Computed values

crystal & space group & system & theory & remark & result \\
\hline
Si & Fd-3m & recoiling Si atom, bonded to 4 Si, 144-atom cell at 0 K, kicked along [0.69 1 -0.38], 54° from pointing at a bonded neighbour, on a line that passes 1.2 Å from the Si atom 4.3 Å ahead, one trajectory after a recoil of 11.9 eV & r2SCAN molecular dynamics & - & displacement of the primary knock-on atom from its lattice site at 36.32 fs 2.52 angstrom; displacement of the primary knock-on atom from its lattice site at 57.32 fs 3.20 angstrom; displacement of the primary knock-on atom from its lattice site at 85.49 fs 3.68 angstrom \\
InGaZnO$_{4}$ (indium gallium zinc oxide) & P2/m, No. 10 & Ir dopant on a Ga site, Ga and Zn ordered in rows, charge +3, spin 1/2, about Cs symmetry, nucleus: Ir with 5 O at 1.79 to 2.04 Å, part of the defect and with the most spin & r2SCAN on HSE06 geometries & transition-metal guests' couplings missed their lab check; the orbital term is left out, and may be large; the isotropic part lacks core polarization; in a test radical the isotropic part was over 25% off the all-electron value & axial ¹⁹³Ir hyperfine coupling b (A∥ = a + 2b) -15.5 MHz \\
TiN (titanium nitride) & Fm$\bar{3}$m, No. 225 & compressed along the [100] axis, cell otherwise free to relax & RPBE & - & true compressive stress at 0.8% compression 4.23 GPa; true compressive stress at 2% compression 11.3 GPa; true compressive stress at 4% compression 24.9 GPa; true compressive stress at 6% compression 42.2 GPa; true compressive stress at 8% compression 63.2 GPa; true compressive stress at 10% compression 88.5 GPa \\
Al(Me-amd)(CH3)2 adsorbed on Co(0001) & - & Me-amd: N,N'-dimethylacetamidinate & rev-vdW-DF2 & this method missed its lab check & surface binding energy of the adsorbate, E$_{b}$ (negative if bound) -1.66 eV; ΔE$_{form}$ (ref. Al(s), CH$_{4}$(g), NH$_{3}$(g), H$_{2}$(g)) 2.93 eV \\
interfacial H at coincident Cu(111)/Ti(0001) & - & one solute atom per 0.66 nm², with Ti strained -0.6% and -0.6% to fit a 4:3 surface-cell match at 30° rotation & GGA-PBEsol & the same calculation in r2SCAN missed its lab check; an idealized interface, with no sites tried inside the Ti; the conductor would break within itself first & change in ideal work of separation per segregant atom, Rice-Wang thermodynamic model, segregant on the Ti fracture surface (negative if embrittling) -0.67 eV \\
ZnO(10$\bar{1}$0)-supported Pt_6 (clean surface, wurtzite phase) & - & most stable configuration found, no reaction with the surface & rev-vdW-DF2 & the same calculation in r2SCAN+rVV10 missed its lab check; rests on an intact structure that is metastable against reacting with the surface; the program warned about an electronic state & E$_{b}$ = (E$_{slab}$ + n E$_{atom}$ − E$_{cluster}$/slab)/n 4.46 eV \\
(101) twin boundary in MnP-type NiSi with interstitial hydrogen & - & 0.99 solutes per nm² of boundary & RPBE & not checked against measurements; a lower structure may exist & E$_{seg}$ (best site, relative to the matching site in bulk NiSi, negative if bound) -0.68 eV \\
monoclinic P21/c Hf$_{0.5}$Zr$_{0.5}$O$_{2}$ co-doped with La (3.12%) and Ta (3.12%) on the cation sublattice & - & zero external stress, random alloy modelled by one Hf$_{15}$Zr$_{15}$LaTaO$_{64}$ SQS & r2SCAN+rVV10 & - & average clamped static dielectric constant 19.2; minimum principal static dielectric constant (clamped, constant strain) 15.6; intermediate principal value of the clamped static dielectric tensor 20.2; maximum principal value of the clamped static dielectric tensor (constant strain) 21.9 \\
SiH$_{3}$N(CH$_{3}$)$_{2}$ dissociation into N(CH$_{3}$)$_{2}$ and SiH$_{3}$ on the Si-terminated (011) surface of IrSi (lattice axes b < a < c) & - & - & rev-vdW-DF2 & this method missed its lab check; it probably has a faster way to split; only an estimate, as no saddle converged & E$_{TS}$ relative to the gas-phase reactant -1.27 eV \\
the reaction AlH2(Cp)* → AlH(Cp)* + H* on Al/Ir-terminated IrAl(110) & - & - & harmonic transition-state theory on rev-vdW-DF2 & this method missed its lab check on barriers; a bond is so stretched that an adsorbate may be little more than its pieces; the saddle has no imaginary mode on a rigid slab & log10 k$_{f}$(200 °C) in s⁻¹ 11.0; log10 k$_{f}$(300 °C) in s⁻¹ 11.4; log10 k$_{f}$(400 °C) in s⁻¹ 11.6 \\
initially bare InP(110), after adsorbing 16.3 F per nm² & - & reaction HF(g) → F(surface) + 1/2 H2(g), 1.47 nm² cell & r2SCAN+rVV10 & this method missed its lab check on metals; a rebuilt layer, which a real surface needn't reach & mean reaction energy between zero coverage and this coverage -0.69 eV \\
amorphous In-Zn oxide (In:Zn = 1:1) & - & O atom (bonded to 4 In; 2.27 Å from the defect) at interstitial H (charge -1; as a hydroxyl; nearest metals Zn at 2.2 Å, Zn at 2.4 Å, In at 2.6 Å, In at 2.6 Å and In at 2.7 Å) & HSE06 on r2SCAN geometries & such values missed their lab check; a learned potential made the glass; metals trap two of the electrons, and in HSE06 such forms are almost never as stable as charge +1; includes a lasting rearrangement of the glass & ¹⁷O QCC (C_Q) -2.22 MHz \\
the gas-phase dissociative electron attachment e⁻ + Si(OMe)3(OEt) → Si(OMe)3 + OEt⁻ & - & - & r2SCAN-D4//ωB97X-D3(BJ) & not checked against measurements & thermodynamic threshold energy at 0 K 3.44 eV \\
Cl atom transfer from adsorbed SiBrCl$_{2}$ to the Si-terminated C54-TiSi$_{2}$(111) surface, leaving SiBrCl* & - & - & RPBE//rev-vdW-DF2 & - & activation energy from the adsorbed reactant 0.14 eV \\
the gas-phase reaction PdMe2(PMe3)2 → PdMe2(PMe3) + PMe3 & - & - & a collision-limit estimate on PBE0-D3(BJ) & not checked against measurements & upper-bound log10 k(p→∞) at 200 °C, with k in s⁻¹ 4.1; upper-bound log10 k(p→∞) at 300 °C, with k in s⁻¹ 6.9; upper-bound log10 k(p→∞) at 400 °C, with k in s⁻¹ 8.8 \\
Ru$_{5}$Si$_{3}$ (ruthenium silicide) & Pbam, No. 55 & - & rev-vdW-DF2 & - & maximum phonon frequency without LO-TO splitting 412 cm^-1; ZPE 0.041 eV atom⁻¹; lattice vibrational entropy at T = 298 K per mol of formula units 219.5 J/(mol K) \\